Simulation summary

cerium platinum antimonide (CePtSb) (F4̄3m); r2SCAN; calculated E_gap: 0.36 eV
rock-salt lead selenide (Fm3̄m); HSE06 with spin-orbit coupling; offset of the lowest direct bandgap above the fundamental bandgap (HSE06 hybrid functional with spin–orbit interaction): 0.00 eV; SOC-induced band gap narrowing (HSE06): 0.57 eV
barium tungsten oxide (BaW₂O₆) (Cmcm); HSE06; average volume per atom: 13.9 A^3/atom
Hf-Ta-Al compound Hf₂Ta₂Al₃ (P6/mmm), (112̄0) slab; r2SCAN; specific surface energy: 2.15 J/m2
Cr₇P₆O₂₄ (P1̄); HSE06; calculated E_gap: 2.24 eV
ruthenium zinc silicide (Ru₄ZnSi₃) (P4/mmm); r2SCAN; formation energy: -0.54 eV atom⁻¹
copper cadmium gallium sulfide (CuCdGaS₃) (C222₁); r2SCAN+rVV10; mass density: 4.64 g/cm3; decomposition energy (negative if stable): 22 meV per atom; E_coh per atom: 3.66 eV atom⁻¹
Ni₂SbTe (P6̄m2); PBEsol; formation energy: -0.26 eV atom⁻¹
niobium vanadium tin carbide (NbVSnC) (P3̄m1), no spin; r2SCAN; formation energy: -0.42 eV atom⁻¹
strontium calcium rhodium oxide (Sr₃CaRhO₆) (R3̄c); r2SCAN; maximum atomic magnetic moment μ_max: 0.53 μB; saturation magnetization: 0.07 T; magnetic energy difference ΔE = E_other − EFM (lowest-energy other order): 3 meV per magnetic atom
cesium hexafluorobromate (CsBrF₆) (R3̄), (112̄0) slab; r2SCAN; ionization potential (IP): 8.25 eV
calcium pyroniobate (Ca₂Nb₂O₇) (Cmcm); r2SCAN; mass density: 4.28 g/cm3; decomposition energy (negative if stable): 48 meV per atom; E_coh per atom: 6.51 eV atom⁻¹; vs measured: Ca2Nb2O7 (P21): density 4.39 g/cm³
Ruddlesden-Popper Al₂La₂SrO₇; r2SCAN+rVV10; formation energy: -3.58 eV atom⁻¹
CuGeON (Pmc2₁); r2SCAN; mass density: 5.23 g/cm3; decomposition energy (negative if stable): 102 meV per atom; E_coh per atom: 4.48 eV atom⁻¹
lithium zinc nitride (Li₄ZnN₂) (Immm); HSE06; calculated direct gap Eg^dir: 2.35 eV
Fe-Ni compound Fe₄Ni₅ (I4/mmm); r2SCAN; calculated E_gap: 0.00 eV